Calculated properties

rev-vdW-DF2 predicts that AlCl/Mo(321) has a nearest surface Mo distance from adsorbate Al of 2.58 angstrom, a nearest surface Mo distance from adsorbate Cl of 2.59 angstrom and an intramolecular Al–Cl bond length of the adsorbed species of 2.43 angstrom.